Calculated properties

LAK on r²SCAN geometries predicts that CdS:Al (wurtzite, P6₃mc) with Al replacing 2.78% of the Cd atoms (5.5×10²⁰ cm⁻³) (neutral dopants in a periodic supercell, lattice constants fixed at the undoped r2SCAN+rVV10 values, without SOC) (remark: not checked against measurements) has a number of delocalised electrons contributed per dopant of 1.
TASK on r²SCAN geometries predicts that ZnO:Ti (P6₃mc) with [Ti] = 5.9×10²⁰ cm⁻³ (1.39% of Zn sites) (without spin-orbit coupling, periodic arrangement of neutral dopant atoms, undoped bulk r2SCAN cell dimensions) (remark: not checked against measurements) has a number of delocalised electrons contributed per dopant of 2.